[GGA-PBEsol] ordered AlP₀.₈Sb₀.₂ (010) surface (#8), 7.9 Å film: specific surface energy = 0.84 J/m²
[DFT-LDA] TiNiCu2 (P4/nmm), (100) surface, 9.2 Å film (remark: doubtful: it includes the strain energy of another functional's geometry): specific surface energy = 2.49 J/m²
[HSE06 hybrid DFT] Al₅Pd₆ (001) surface (#71), 19.3 Å film (remark: doubtful: it includes the strain energy of another functional's geometry): specific surface energy = 1.37 J/m²
[GAM] Zr4CoAg (P4/mcc), (101) surface, 4.1 Å film (remark: doubtful: it includes the strain energy of another functional's geometry): specific surface energy = 1.92 J/m²
[GGA-PBEsol] CaMgP (I4/mmm), (100) surface, 6.1 Å film: specific surface energy = 1.06 J/m²
[PET-OMat-S (machine-learned potential)] Sc2PdCu2 (I4/mmm), (110) surface, 11.6 Å film: specific surface energy = 1.17 J/m²
[EAM (force field)] Ti4Co5Cu (P4/mmm), (110) surface, 8.4 Å film: specific surface energy = 1.70 J/m²
[DFT-LDA] Al₂ZnTi₃ (101) surface (#123), 10.8 Å film (remark: doubtful: it includes the strain energy of another functional's geometry): specific surface energy = 2.41 J/m²
[PET-OMat-S (machine-learned potential)] In₄Rh₂IrBa (10-10) surface (#166), 3.9 Å film: specific surface energy = 0.78 J/m²
[HSE06 hybrid DFT] zirconia (010) surface (#12), 11.8 Å film: specific surface energy = 1.37 J/m² [observed: ZrO2 (amorphous): mean surface energy 0.5 J/m² (surface in air, drop solution calorimetry)]
[HISS] Ga₂Pt₂Ba (100) surface (#129), 8.9 Å film (remark: doubtful: it includes the strain energy of another functional's geometry): specific surface energy = 0.77 J/m²
[PET-OMat-S (machine-learned potential)] magnesium cyanamide (11-20) surface (#166), 9.8 Å film: specific surface energy = 0.67 J/m²